restructured surface of fluorine-containing amorphous HfO2 following uptake of 3.3 HF per nm², 1.20 nm² cell by r2SCAN+rVV10 (remark: a rebuilt layer, which a real surface needn't reach; from a provisional projection; one patch of a glass that a learned potential made) => average ICOHP of the intact O–Hf back bonds before surface modification (lifted surface O bonded to 2 added H) -7.12 eV, average ICOHP of the intact O–Hf back bonds after modification for a lifted surface O atom bonded to 2 added H -3.79 eV